DFT results

* orthorhombic Ir5In3 (space group Cmmm), neutral Ir vacancy (V_Ir) (site 1 of 3), 32-atom cell: DFT-r2SCAN avg. 1NN radial relaxation around the defect (+ outward, − inward) 0.161 Å, largest displacement of a host atom 0.831 Å
* tetragonal Si4CGe3 (space group I-42m): DFT-PBEsol cell volume per atom 18 Å³ per atom
* rhombohedral HfZrVS6 (space group R3), neutral vanadium-on-Hf antisite, 36-atom cell: r2SCAN+D3(BJ)-ATM spin polarization around the Fermi energy 86.08 %, total magnetization of the cell 5.007 μ_B, largest atomic spin magnetic moment 1.318 μ_B
* rhombohedral Ti2AlC (space group R3m): r2SCAN+D3(BJ)-ATM density of electronic states g(E) within roughly 0.4 eV on either side of the Fermi level 0.395 states/eV per atom